Calculated properties

Within DFT-r2SCAN, a neutral Se-on-Cd antisite (next to 3 Se and 1 Te) in Cd3Se2Te (Cmc21) (36-atom cell, from the pure elements) is found to have an E_f of 2.89 eV.